{"formula": "InGaZnO₄ (amorphous, low density, 5.53 g/cm³)", "case": "13 O atoms (those within 4 Å of the defect) at interstitial H (charge -1; as H on metal; nearest metals Zn at 1.6 Å, Ga at 2.0 Å, Zn at 3.0 Å, Zn at 3.1 Å and In at 3.2 Å)", "xc": "r²SCAN", "remark": "not checked against measurements; a learned potential made the glass; usually not the lowest form at this charge; without the cell's charged background, about 0.2 eV higher per unit of positive charge", "mean initial-state O 1s binding-energy shift (relative to the same atoms without the defect) [eV]": -0.20}